Computed values

Q: What does DFT-LDA give for F12SnTiTl4 (space group P-3m1)?
A: The length of lattice vector a is 5.823 Å and the lattice parameter c is 9.245 Å.